First-principles data

At the r²SCAN+U level, CrVCl4 (C2/c) shows a formation energy of -1.5 eV/atom.
At the r2SCAN level, TaInO<sub>4</sub> (Cmmm, no. 65) shows a nearest neighbours (Ta–O) of 1.96 Å and a nearest neighbours (In–O) of 2.12 Å.
According to r²SCAN+U, GaFeBi<sub>2</sub>O<sub>6</sub> (Cm, no. 8) has a volume of 13 Å³/atom.
At the r2SCAN level, BiZnTi<sub>6</sub> (Pm-3, no. 200) shows a shear modulus of 51.5 GPa, a Young's modulus of 132 GPa, a Poisson ratio of 0.29, a density of 6.66 g/cm³, a hydrostatic bulk modulus of 103 GPa and a universal anisotropy index of 0.16.
According to r2SCAN, Zr<sub>2</sub>CoS<sub>4</sub> (Cm, no. 8) has a mean Bader charge (Co) of 0.49 e, a mean Bader charge (Zr) of 2.03 e and a mean Bader charge (S) of -1.14 e.
According to r2SCAN, Y<sub>3</sub>Lu<sub>5</sub>O<sub>12</sub> (I2<sub>1</sub>2<sub>1</sub>2<sub>1</sub>, no. 24) has an elastic constant (C44) of 80.2 GPa, an elastic constant (C55) of 80.8 GPa and an elastic constant (C66) of 79.6 GPa.
According to r²SCAN+rVV10, Ba2ScNpSe6 (P21/c) has a field gradient Vzz (Ba) of -3.49 ×10²¹ V/m², a field gradient's asymmetry (Ba) of 0.77, a quadrupole coupling size (Ba) of 19.9 MHz, a highest NQR line (Ba) of 10.9 MHz, a field gradient Vzz (Sc) of 0.58 ×10²¹ V/m² and a field gradient's asymmetry (Sc) of 0.65.
At the r²SCAN+rVV10 level, matlockite-type CaIF (P4/nmm, no. 129) shows an electron mass (in the ab plane) of 1.2 m_e and an electron mass (along c) of 1.1 m_e.
According to r2SCAN, Mn<sub>9</sub>Ti<sub>2</sub>Sc (R-3m, no. 166) has a net magnetic moment of 0.6 μB/atom.
According to r2SCAN, ZnSr<sub>3</sub>Si<sub>2</sub> (P2<sub>1</sub>/c, no. 14) has a mean Bader charge (Sr) of 1.37 e, a mean Bader charge (Zn) of -0.59 e and a mean Bader charge (Si) of -1.76 e.
According to r²SCAN+U+rVV10, Mn<sub>2</sub>CdSrCl<sub>8</sub> (P2/m, no. 10) has a field gradient Vzz (Sr) of -1.14 ×10²¹ V/m², a field gradient's asymmetry (Sr) of 0.70, a quadrupole coupling size (Sr) of 8.42 MHz, a highest NQR line (Sr) of 1.35 MHz, a field gradient Vzz (Cd) of 3.90 ×10²¹ V/m² and a field gradient's asymmetry (Cd) of 0.75.
According to r2SCAN, iridium-193 Mössbauer spectra of Al<sub>2</sub>Ir<sub>2</sub>Sc (P4/mbm, no. 127) has an isomer shift against Ir metal (Ir) of 0.41 mm/s.
At the r2SCAN level, MnIr3 (C2/m) shows a largest spin moment within a sphere of 3.60 μB.
According to r²SCAN+rVV10, LiAlI<sub>4</sub>O<sub>12</sub> (P-1, no. 2) has a mean Bader charge (Li) of 0.91 e, a mean Bader charge (Al) of 2.61 e, a mean Bader charge (I) of 2.75 e and a mean Bader charge (O) of -1.21 e.
At the r2SCAN level, Li2ZrGeO (P4/mmm) shows a volume of 13 Å³/atom.
At the r2SCAN level, Ag3ZrF7 (Cm) shows a mean Bader basin volume (Ag) of 18.8 Å³, a mean Bader basin volume (Zr) of 9.7 Å³ and a mean Bader basin volume (F) of 13.3 Å³.
According to r²SCAN+rVV10, CsSmGeS4 (P212121) has a mean Bader charge (Cs) of 0.84 e, a mean Bader charge (Sm) of 1.98 e, a mean Bader charge (Ge) of 1.40 e and a mean Bader charge (S) of -1.05 e.
According to r2SCAN, MgNa<sub>4</sub>Ge<sub>2</sub>Se<sub>6</sub> (C2, no. 5) has an electron mass (at 7° from [101]) of 0.54 m_e, an electron mass (along b) of 0.58 m_e and an electron mass (at 2° from [10−1]) of 4.3 m_e.
According to r2SCAN, Zn<sub>5</sub>Rh<sub>2</sub>Ba<sub>5</sub> (C2/m, no. 12) has an interband ε2 (0.5 eV) of 52, an interband ε2 (0.75 eV) of 36, an interband ε2 (1 eV) of 28, an interband ε2 (1.25 eV) of 21, an interband ε2 (1.5 eV) of 18 and an interband ε2 (2 eV) of 13.
According to r²SCAN+U, BaMo<sub>2</sub>O<sub>16</sub>P<sub>4</sub> (P2<sub>1</sub>/c, no. 14) has a bulk modulus of 69 GPa.
At the r2SCAN level, Sn<sub>4</sub>CuPd<sub>3</sub>Ba<sub>2</sub> (P-4m2, no. 115) shows a states at the Fermi level per eV per atom of its element (Ba 5d) of 0.55, a states at the Fermi level per eV per atom of its element (Pd 4d) of 0.25, a states at the Fermi level per eV per atom of its element (Cu 3d) of 0.13, a states at the Fermi level per eV per atom of its element (Sn 5s) of 0.047 and a states at the Fermi level per eV per atom of its element (Sn 5p) of 0.62.
According to r2SCAN, Ga<sub>2</sub>AgY<sub>3</sub> (P4/mmm, no. 123) has an interband ε2 (3 eV) of 10 and an interband ε2 (5 eV) of 5.9.
At the r2SCAN level, Fe<sub>4</sub>ZrCaSi<sub>4</sub> (P4/mmm, no. 123) shows an interband ε2 (3 eV) of 11 and an interband ε2 (5 eV) of 8.7.
According to r²SCAN+rVV10, Pu<sub>3</sub>AgTl<sub>4</sub>S<sub>8</sub> (R-3m, no. 166) has a volume of 26 Å³/atom.
According to r²SCAN+rVV10, RbK2TlCl4 (P2/m) has an electrons per atom (filled shells, Tl 6p) of 0.8, an electrons per atom (filled shells, Cl 3p) of 5.7 and a band centre from the valence band top (filled shells, Cl 3p) of -1.32 eV.
At the r2SCAN level, Rh2AgZn3 (P4/mmm) shows a formation energy of -0.4 eV/atom.
According to r2SCAN, La<sub>2</sub>AsO<sub>2</sub> (I4/mmm, no. 139) has a mean Bader charge (La) of 2.00 e, a mean Bader charge (As) of -1.31 e and a mean Bader charge (O) of -1.34 e.
According to HSE06, phosphammite (N<sub>2</sub>H<sub>9</sub>PO<sub>4</sub>) has a theoretical band gap of 6.8 eV.
According to r2SCAN, Sr2Sc4As3O2 (I4/mmm) has a plasma frequency of 2.51 eV, a rms Fermi velocity of 3.60 ×10⁵ m/s, a resistivity times mean free path of 30.3 ×10⁻¹⁶ Ω m², a lowest plasma frequency of 0.87 eV, a highest plasma frequency of 3.01 eV and a resistivity times mean free path along best axis of 21.0 ×10⁻¹⁶ Ω m².
According to r2SCAN, Ba2Pt4AgSn3 (P-4m2) has a unscreened plasma energy of free electrons of 4.27 eV, a least unscreened plasma energy over polarisations of 3.07 eV, a lowest plasmon of 11.43 eV, a plasmonic quality −ε1/ε2 at 633 nm of 0.30, a sunlight absorbed by an opaque piece of 41 % and a daylight through a 10 nm film of 37 %.
At the r²SCAN+U level, Ni<sub>2</sub>Ba<sub>2</sub>FrF<sub>9</sub> (R3m, no. 160) shows an electron mass (in the ab plane) of 8.4 m_e.
According to r2SCAN, PuCuNaS<sub>3</sub> (Cmcm, no. 63) has a hole mass (along c) of 1.3 m_e, a hole mass (along a) of 4.7 m_e and a hole mass (along b) of 6.8 m_e.